Crystal	Space group	System	Functional	Remark	Result
tetragonal CdRh₂O₄	I4₁/amd, no. 141	on the lattice of MgRh2O4	HSE06@PBE	-	calculated VBM–CBM gap 2.65 eV
monoclinic Ta₂Nb₄C₃	C2/m, no. 12	C2/m order with 50% unlike pairs	GGA-PBEsol	-	heat of formation -0.59 eV atom⁻¹
monoclinic SnPtS₂Se₂	Pm, no. 6	-	DFT-LDA	doubtful: it includes the strain energy of another functional's geometry	heat of formation -0.44 eV atom⁻¹
hexagonal LaMoGe₃	P6₃/mmc, no. 194	on the lattice of LaCrGe3	GGA-PBE	-	calculated VBM–CBM gap 0.00 eV